Calculated properties

compound; space group; case; theory; result
InPbRhTl; C222_1, No. 20; -; r2SCAN; formation enthalpy -0.15 eV per atom
GaGe3Ir3Pt; Pm, No. 6; -; r2SCAN; average volume per atom 15.9 Å3/atom
HfO12V4; R-3, No. 148; -; r2SCAN; average volume per atom 16.2 Å3/atom
Ca2LaRuO6; Pc; neutral O vacancy, O-rich; r2SCAN; ΔE_f 4.36 eV
N10Si2Ta2Ti5; P-3m1, No. 164; -; r2SCAN; average volume per atom 10.1 Å3/atom
CuLaO2; P6_3/mmc, No. 194; -; PBEsol; total magnetic moment per atom 0.00 μ_B/atom
PtGe3O8; P-421m; -; PBEsol; total magnetic moment per atom 0.00 μ_B/atom
AlIrW(311); F-43m, No. 216; -; r2SCAN; surface energy per unit area 2.64 J m-2